DFT results

When P trapped at a vacancy of Si in NbSi2 [P6222] is calculated with r2SCAN meta-GGA (remark: not checked against measurements), the log₁₀ c_v for 50% P trapping at 100 °C (c_v in vacancies per host atom) is -75.8, the log₁₀ c_v for 50% P trapping at 400 °C (c_v in vacancies per host atom) is -42.4 and the log₁₀ c_v for 50% P trapping at 800 °C (c_v in vacancies per host atom) is -26.9.

We ran PBEsol on rescaled r2SCAN geometries on the bound P–vacancy pair, with the vacancy on the N site, in trigonal Ta2N (tantalum heminitride) [P-31m, No. 162] (lowest in energy of the symmetry-distinct N sites) (remark: not checked against measurements; the lowest interstitial has a host atom off its site, which may take a high barrier to reach; in the undisturbed crystal it would dissolve less, bind to vacancies more strongly and perhaps move faster) and found that its log₁₀ c_v for 50% P trapping at 100 °C (c_v in vacancies per host atom) is -29.9, its log₁₀ c_v for 50% P trapping at 400 °C (c_v in vacancies per host atom) is -16.5 and its log₁₀ c_v for 50% P trapping at 800 °C (c_v in vacancies per host atom) is -10.3.